Simulation summary

amorphous In-Zn oxide (In:Zn = 2:1), In atom (bonded to 6 O at 2.10 to 2.54 Å), defect-free, quenched sample 5 by r²SCAN (remark: such values missed their lab check, which had only other elements; a learned potential made the glass) → ¹¹⁵In nuclear quadrupole coupling constant (C_Q) 171 MHz, quadrupolar asymmetry parameter ηQ 0.19
amorphous indium zinc oxide with an atomic In:Zn ratio of 1:2, In atom (with a share of the trapped electrons; neighbours O at 2.05, 2.13 and 2.23 Å; nearest metal Zn at 2.63 Å; 3.57 Å from the defect) at interstitial H (charge -1; as a hydroxyl; nearest metals Zn at 2.5 Å, In at 2.8 Å, Zn at 2.9 Å, Zn at 3.1 Å and In at 3.1 Å) by LAK on r2SCAN geometries (remark: such values missed their lab check, which had only other elements; a learned potential made the glass; it may ionize in a larger cell; metals trap two of the electrons, and in HSE06 such forms are almost never as stable as charge +1) → ¹¹⁵In nuclear quadrupole coupling constant (C_Q) 351 MHz, quadrupolar asymmetry parameter ηQ 0.55
amorphous In-Ga oxide (In:Ga = 2:1), In atom (with a share of the trapped electrons; neighbours O at 2.11, 2.12 and 2.15 Å; nearest metal In at 2.75 Å; 1.8 Å from the defect) at an O vacancy (charge 0; the missing O was bonded to 4 In; nearest metals In at 1.8 Å, In at 2.1 Å, In at 2.3 Å, In at 2.7 Å and Ga at 3.7 Å) by LAK on r2SCAN geometries (remark: such values missed their lab check, which had only other elements; a learned potential made the glass) → ¹¹⁵In nuclear quadrupole coupling constant (C_Q) 218 MHz, quadrupolar asymmetry parameter ηQ 0.42
amorphous In-Ga-Zn oxide (In:Ga:Zn = 10:1:1), In atom (bonded to 5 O at 2.02 to 2.24 Å), defect-free, quenched sample 7 by HSE06 on r2SCAN geometries (remark: such values missed their lab check, which had only other elements; a learned potential made the glass) → ¹¹⁵In nuclear quadrupole coupling constant (C_Q) -237 MHz
amorphous mixed oxide of indium, gallium and zinc in the atomic proportions 4:1:1, In atom (bonded to 6 O at 2.05 to 2.46 Å), quenched, defect-free, sample ID 6 by HSE06 on r2SCAN geometries (remark: such values missed their lab check, which had only other elements; a learned potential made the glass) → ¹¹⁵In nuclear quadrupole coupling constant (C_Q) 229 MHz
amorphous indium gallium oxide with an atomic In:Ga ratio of 3:1, In atom (bonded to 5 O; 3.08 Å from the defect) at interstitial H (charge -1; as a hydroxyl; nearest metals Ga at 2.3 Å, In at 2.7 Å, In at 2.8 Å, In at 2.9 Å and In at 3.1 Å) by HSE06 on r2SCAN geometries (remark: such values missed their lab check, which had only other elements; a learned potential made the glass; metals trap two of the electrons, and in HSE06 such forms are almost never as stable as charge +1; includes a lasting rearrangement of the glass) → ¹¹⁵In nuclear quadrupole coupling constant (C_Q) -332 MHz
amorphous indium zinc oxide with an atomic In:Zn ratio of 5:1, In atom (bonded to 4 O at 2.03 to 2.12 Å), quenched, defect-free, sample ID 7 by HSE06 on r2SCAN geometries (remark: such values missed their lab check, which had only other elements; a learned potential made the glass) → ¹¹⁵In nuclear quadrupole coupling constant (C_Q) 325 MHz
amorphous In-Ga-Zn oxide (In:Ga:Zn = 3:1:1), In atom (bonded to 6 O at 2.08 to 2.35 Å), defect-free, quenched sample 7 by HSE06 on r2SCAN geometries (remark: such values missed their lab check, which had only other elements; a learned potential made the glass) → ¹¹⁵In nuclear quadrupole coupling constant (C_Q) 150 MHz
amorphous mixed oxide of indium, gallium and zinc in the atomic proportions 5:1:6, In atom (bonded to 6 O at 2.15 to 2.39 Å), quenched, defect-free, sample ID 5 by HSE06 on r2SCAN geometries (remark: such values missed their lab check, which had only other elements; a learned potential made the glass) → ¹¹⁵In nuclear quadrupole coupling constant (C_Q) 237 MHz
amorphous indium gallium oxide with an atomic In:Ga ratio of 1:5, In atom (bonded to 6 O; 3.98 Å from the defect) at an O vacancy with two H 4.0 and 5.8 Å away (charge +2; as one H on metal and a hydroxyl; the missing O was bonded to 3 Ga; the metals nearest to the vacant site are Ga at 2.1 Å, Ga at 2.2 Å, Ga at 2.6 Å, Ga at 2.8 Å and Ga at 3.0 Å) by LAK on r2SCAN geometries (remark: such values missed their lab check, which had only other elements; a learned potential made the glass; includes a lasting rearrangement of the glass; the sign means little, as η is near 1) → ¹¹⁵In nuclear quadrupole coupling constant (C_Q) -160 MHz
amorphous indium zinc oxide with an atomic In:Zn ratio of 1:5, In atom (bonded to 5 O; 2.71 Å from the defect) at an O vacancy (charge +2; the missing O was bonded to 1 In and 3 Zn; nearest metals Zn at 1.7 Å, Zn at 1.9 Å, Zn at 2.5 Å, In at 2.7 Å and Zn at 3.3 Å) by LAK on r2SCAN geometries (remark: such values missed their lab check, which had only other elements; a learned potential made the glass; includes a lasting rearrangement of the glass) → ¹¹⁵In nuclear quadrupole coupling constant (C_Q) -241 MHz
amorphous mixed oxide of indium, gallium and zinc in the atomic proportions 2:1:3, In atom (bonded to 4 O and 1 H; to 4 O without the defect; 1.96 Å from the defect) at interstitial H (charge -1; as H on metal; nearest metals In at 1.9 Å, In at 2.0 Å, In at 3.0 Å, Zn at 3.5 Å and Zn at 3.6 Å) by r²SCAN (remark: such values missed their lab check, which had only other elements; a learned potential made the glass; usually not the lowest form at this charge; includes a lasting rearrangement of the glass) → ¹¹⁵In nuclear quadrupole coupling constant (C_Q) -174 MHz, quadrupolar asymmetry parameter ηQ 0.32
amorphous In-Zn oxide (In:Zn = 1:1), In atom (bonded to 6 O; 2.56 Å from the defect) at interstitial H (charge +1; as a hydroxyl; nearest metals In at 2.6 Å, In at 2.6 Å, In at 2.8 Å, Zn at 2.9 Å and Zn at 3.1 Å) by r²SCAN (remark: such values missed their lab check, which had only other elements; a learned potential made the glass) → ¹¹⁵In nuclear quadrupole coupling constant (C_Q) -235 MHz, quadrupolar asymmetry parameter ηQ 0.25
amorphous In-Ga oxide (In:Ga = 1:1), In atom (bonded to 5 O; 2.80 Å from the defect) at an O vacancy (charge +2; the missing O was bonded to 3 In and 1 Ga; nearest metals In at 2.3 Å, Ga at 2.4 Å, In at 2.6 Å, In at 2.8 Å and In at 3.8 Å) by r²SCAN (remark: such values missed their lab check, which had only other elements; a learned potential made the glass; the sign means little, as η is near 1) → ¹¹⁵In nuclear quadrupole coupling constant (C_Q) 444 MHz, quadrupolar asymmetry parameter ηQ 0.97
amorphous In-Zn oxide (In:Zn = 1:3), In atom (bonded to 5 O and 1 H; to 5 O without the defect; 1.95 Å from the defect) at interstitial H (charge -1; as H on metal; nearest metals Zn at 1.6 Å, In at 1.9 Å, Zn at 2.4 Å, Zn at 3.1 Å and Zn at 3.4 Å) by r²SCAN (remark: such values missed their lab check, which had only other elements; a learned potential made the glass; usually not the lowest form at this charge) → ¹¹⁵In nuclear quadrupole coupling constant (C_Q) -119 MHz, quadrupolar asymmetry parameter ηQ 0.88
am-In2O3, In atom (bonded to 6 O; 2.40 Å from the defect) at interstitial H (charge +1; as a hydroxyl; nearest metals In at 2.4 Å, In at 2.4 Å, In at 2.5 Å, In at 2.7 Å and In at 3.5 Å) by LAK on r2SCAN geometries (remark: such values missed their lab check, which had only other elements; a learned potential made the glass; the structure isn't a minimum in HSE06) → ¹¹⁵In nuclear quadrupole coupling constant (C_Q) 229 MHz
amorphous In-Ga-Zn oxide (In:Ga:Zn = 3:2:1), In atom (bonded to 5 O; 3.59 Å from the defect) at interstitial H (charge +1; as a hydroxyl; nearest metals In at 2.6 Å, In at 2.7 Å, In at 2.7 Å, Ga at 2.8 Å and In at 3.0 Å) by LAK on r2SCAN geometries (remark: such values missed their lab check, which had only other elements; a learned potential made the glass) → ¹¹⁵In nuclear quadrupole coupling constant (C_Q) -180 MHz
amorphous In-Ga-Zn oxide (In:Ga:Zn = 2:1:1), In atom (with a share of the trapped electrons; neighbours O at 2.12, 2.15, 2.18 and 2.29 Å; nearest metal Ga at 2.66 Å; 1.68 Å from the defect) at an O vacancy with one H 3.4 Å away (charge -1; as H on metal; the missing O was bonded to 3 In and 1 Zn; the metals nearest to the vacant site are Ga at 1.6 Å, In at 1.7 Å, In at 2.4 Å, Zn at 3.0 Å and In at 3.6 Å) by LAK on r2SCAN geometries (remark: such values missed their lab check, which had only other elements; a learned potential made the glass; metals trap two of the electrons, and in HSE06 such forms are almost never as stable as charge +1) → ¹¹⁵In nuclear quadrupole coupling constant (C_Q) -220 MHz, quadrupolar asymmetry parameter ηQ 0.47
amorphous In-Ga-Zn oxide (In:Ga:Zn = 2:3:1), In atom (bonded to 5 O; 3.64 Å from the defect) at an O vacancy (charge 0; the missing O was bonded to 2 In, 1 Ga and 1 Zn; nearest metals Zn at 1.6 Å, Ga at 1.7 Å, In at 2.4 Å, In at 2.6 Å and In at 3.5 Å) by r²SCAN (remark: such values missed their lab check, which had only other elements; a learned potential made the glass) → ¹¹⁵In nuclear quadrupole coupling constant (C_Q) -106 MHz, quadrupolar asymmetry parameter ηQ 0.66
amorphous mixed oxide of indium, gallium and zinc in the atomic proportions 1:4:1, In atom (bonded to 6 O at 2.08 to 2.39 Å), quenched, defect-free, sample ID 8 by HSE06 on r2SCAN geometries (remark: such values missed their lab check, which had only other elements; a learned potential made the glass; the sign means little, as η is near 1) → ¹¹⁵In nuclear quadrupole coupling constant (C_Q) -191 MHz
amorphous mixed oxide of indium, gallium and zinc in the atomic proportions 1:3:6, In atom (bonded to 5 O; 3.35 Å from the defect) at interstitial H (charge -1; as H on metal; nearest metals Zn at 1.6 Å, Zn at 1.8 Å, Zn at 2.6 Å, Ga at 2.9 Å and Ga at 3.4 Å) by LAK on r2SCAN geometries (remark: such values missed their lab check, which had only other elements; a learned potential made the glass; usually not the lowest form at this charge; includes a lasting rearrangement of the glass) → ¹¹⁵In nuclear quadrupole coupling constant (C_Q) 328 MHz
amorphous mixed oxide of indium, gallium and zinc in the atomic proportions 1:1:2, In atom (bonded to 5 O and 1 H; to 5 O without the defect; 1.97 Å from the defect) at interstitial H (charge -1; as H on metal; nearest metals Zn at 1.7 Å, In at 2.0 Å, In at 2.8 Å, Zn at 3.1 Å and Ga at 3.4 Å) by HSE06 on r2SCAN geometries (remark: such values missed their lab check, which had only other elements; a learned potential made the glass; usually not the lowest form at this charge) → ¹¹⁵In nuclear quadrupole coupling constant (C_Q) 204 MHz
amorphous In-Ga-Zn oxide (In:Ga:Zn = 2:1:2), In atom (bonded to 5 O; to 6 O without the defect; 3.08 Å from the defect) at interstitial H (charge -1; as H on metal; nearest metals Zn at 1.6 Å, Ga at 1.8 Å, In at 2.8 Å, In at 3.1 Å and In at 3.3 Å) by HSE06 on r2SCAN geometries (remark: such values missed their lab check, which had only other elements; a learned potential made the glass; usually not the lowest form at this charge) → ¹¹⁵In nuclear quadrupole coupling constant (C_Q) 236 MHz
amorphous indium gallium oxide with an atomic In:Ga ratio of 1:2, In atom (bonded to 5 O; 3.33 Å from the defect) at an O vacancy (charge +2; the missing O was bonded to 3 Ga; nearest metals Ga at 1.9 Å, Ga at 2.1 Å, Ga at 2.4 Å, Ga at 3.1 Å and In at 3.3 Å) by HSE06 on r2SCAN geometries (remark: such values missed their lab check, which had only other elements; a learned potential made the glass) → ¹¹⁵In nuclear quadrupole coupling constant (C_Q) 264 MHz
amorphous InGaZnO4 of low density (4.75 g/cm³), In atom (with a share of the trapped electrons; neighbours O at 2.14, 2.22 and 2.27 Å; nearest metal Ga at 3.00 Å; 1.71 Å from the defect) at an O vacancy holding one H (charge -1; as H on metal; the missing O was bonded to 2 In, 1 Ga and 1 Zn; nearest metals In at 1.7 Å, Ga at 2.0 Å, In at 2.4 Å, Zn at 2.7 Å and Zn at 3.4 Å) by LAK on r2SCAN geometries (remark: such values missed their lab check, which had only other elements; a learned potential made the glass; it may ionize in a larger cell; metals trap two of the electrons, and in HSE06 such forms are almost never as stable as charge +1; the sign means little, as η is near 1) → ¹¹⁵In nuclear quadrupole coupling constant (C_Q) 310 MHz, quadrupolar asymmetry parameter ηQ 1
amorphous mixed oxide of indium, gallium and zinc in the atomic proportions 1:2:1, In atom (with a share of the trapped electrons; neighbours O at 2.04, 2.17 and 2.20 Å; nearest metal Ga at 2.85 Å; 1.79 Å from the defect) at an O vacancy (charge 0; the missing O was bonded to 1 In, 1 Ga and 1 Zn; nearest metals Ga at 1.7 Å, In at 1.8 Å, Zn at 1.9 Å, Ga at 3.7 Å and In at 4.0 Å) by LAK on r2SCAN geometries (remark: such values missed their lab check, which had only other elements; a learned potential made the glass; the sign means little, as η is near 1) → ¹¹⁵In nuclear quadrupole coupling constant (C_Q) -332 MHz, quadrupolar asymmetry parameter ηQ 0.90